With mBJ, we obtain for β-silicon nitride in P6₃/m (+2.25% biaxial strain in the (0001) plane, other dimensions held) a calculated band gap of 5.48 eV. In experiments on unstrained Si3N4 (amorphous), the band gap is 5.0 eV (stoichiometric).
With LAK, we obtain for iron(III) tantalate in C2/m (remark: doubtful: it includes the strain energy of another functional's geometry) an energy difference ΔE with respect to the P21/c phase of -28.97 meV per atom.
With PBEsol, we obtain for NbSiC2 in P3m1 a lowest optical-branch frequency at the BZ center (negative for an imaginary mode) of 143.0 cm^-1.
With MACE-MPA-0 (machine-learned potential), we obtain for ordered Sn₀.₅Si₀.₅O₂ in P321 a formation energy per atom of -2.19 eV per atom.
With PBEsol, we obtain for ZrGeSi₂O₈ in Cmm2 a volume of 9.4 Å^3/atom.
Calculations on mercury(II) arsenide in Pn3̄m with PET-MAD-S 1.6 (machine-learned potential) yield a K_0 of 50 GPa.
With PET-OMat-S+D3(BJ) (machine-learned potential), we obtain for Bi₃TeSe₂ in P3̄m1 (-3% biaxial strain in the (0001) plane) a volume of 30.1 Å^3/atom.
With r2SCAN, we obtain for CaPbSn₂Se₆ in P4/mmm (remark: doubtful: it includes the strain energy of another functional's geometry) a formation energy per atom of -0.37 eV per atom.